Calculated properties

Formula & Method & Remark & Nearest-neighbor Cu distance at the saddle point of the minimum-barrier hop [Å] & Saddle-point height over the outermost atom of the clean surface, lowest-energy hopping path [Å] & Bader charge at the saddle point of the lowest-barrier hop [e] & Hirshfeld spin moment (absolute value) of the diffusing adatom at the top of the lowest hopping barrier [μB] \\
\hline
isolated Ru adatom on Cu(111) with 25% Ti in the top layer & r²SCAN+rVV10 & the added element's arrangement is assumed & 2.34 & 1.52 & -0.59 & 1.31 \\